{"compound": "underdense amorphous InGaZnO₄ of density 4.75 g/cm³", "system": "In atom (bonded to 6 O at 2.09 to 2.48 Å), defect-free, quenched sample 2", "method": "HSE06 on r2SCAN geometries", "remark": "such values missed their lab check, which had only other elements; a learned potential made the glass", "¹¹⁵In NMR quadrupolar coupling parameter C_Q [MHz]": -227}